First-principles data

1. a-In–Ga–Zn–O with cation ratio In:Ga:Zn = 2:1:2, Zn atom (neighbours O at 1.93, 1.95 and 1.98 Å; H at 1.64 Å; nearest metal In at 2.82 Å; 1.64 Å from the defect) at interstitial H (charge -1; as H on metal; nearest metals Zn at 1.6 Å, In at 2.0 Å, Zn at 2.8 Å, Zn at 3.5 Å and Zn at 3.6 Å): LAK ΔSCF on r²SCAN geometries (remark: not checked against measurements; a learned potential made the glass; usually not the lowest form at this charge; without the cell's charged background, about 0.2 eV higher per unit of positive charge) core-level Zn 2p binding-energy shift (relative to its element's mean in the defect-free film) -0.44 eV
2. Be + K system (two neutral atoms in free space), lowest-lying state found, measured from the free-atom dissociation limit: scalar-relativistic r²SCAN (remark: not checked against measurements) interaction energy (0.3 Å apart) 834.4 eV, interaction energy (0.35 Å apart) 583.5 eV, interaction energy (0.4 Å apart) 420.2 eV, interaction energy (0.45 Å apart) 311.9 eV, interaction energy (0.5 Å apart) 238.7 eV, interaction energy (0.6 Å apart) 151.4 eV
3. polar Pca2₁ phase of ZrO2 with 12.5 cat.% Lu and 12.5 cat.% Ta, fully relaxed, single Zr24Lu4Ta4O64 SQS: r²SCAN+rVV10 mean Born effective charge of Lu 3.93 e, mean Born effective charge of Zr 5.38 e, mean Born effective charge of Ta 6.30 e, mean Born effective charge of O -2.66 e
4. As2 Ni4 Sc1 in P42/mnm: r2SCAN lattice constant a 7.049 Å, lattice constant c 3.707 Å
5. K + Ca system (two neutral atoms in free space), lowest-lying state found, measured from the free-atom dissociation limit: scalar-relativistic Hartree-Fock (remark: not checked against measurements) interaction energy (3 Å apart) 1.116 eV, interaction energy (3.25 Å apart) 0.659 eV, interaction energy (3.5 Å apart) 0.353 eV, interaction energy (3.75 Å apart) 0.165 eV
6. Br⁺ fragment ion production via e⁻ + AsHBr → AsH + Br⁺ + 2e⁻ in the gas phase: CCSD(T)//ωB97X-D3(BJ) (remark: not checked against measurements) thermochemical threshold energy at 0 K 14.17 eV
7. HF-assisted hydrolysis of the Si-Br bond of SiH(SiH3)2-Br (cluster model of halogen-etched Si) in water, microsolvated by 3 extra waters, 1 mol/L etchant, associative route: r²SCAN-D4/SMD//B3LYP-D4 (remark: this method missed its lab check) Gibbs energy of the reactant complex relative to the separated reactants (25 °C) 30.7 kJ/mol, Gibbs energy of the intermediate relative to the separated reactants (adduct, 25 °C) 23.4 kJ/mol, Gibbs energy of the second transition state relative to the separated reactants (Si-Br breaks and 2 H transfers, 25 °C) 19.2 kJ/mol, Gibbs energy of the product complex relative to the separated reactants (25 °C) -2.1 kJ/mol
8. amorphous InGaZnO4, O atom (bonded to 2 In, 1 Ga and 1 Zn; 2.61 Å from the defect) at an O vacancy holding two H (charge 0; as two H on metals; the missing O was bonded to 2 Ga and 1 Zn; nearest metals Ga at 1.9 Å, Zn at 2.1 Å, Ga at 2.5 Å, Ga at 3.1 Å and Zn at 3.4 Å): HSE06 on r²SCAN geometries (remark: such values missed their lab check; a learned potential made the glass) quadrupole coupling C_Q of ¹⁷O 2.09 MHz